Simulation summary

Sr2ZrSnO6 (P4/mmm) by PBEsol -> volume 13.8 Å³/atom
BaHgSb<sub>2</sub> (No. 129) by r2SCAN -> formation energy -0.63 eV/atom
Na2InBiI6 (R3, #146) by GLLB-SC -> hole mass (harmonic mean over directions) 0.506 m_e
FeCo<sub>2</sub>Pt<sub>4</sub>Ni (No. 10), -0.5% (100) biaxial strain by PBEsol -> magnetic moment 1.07 μB/atom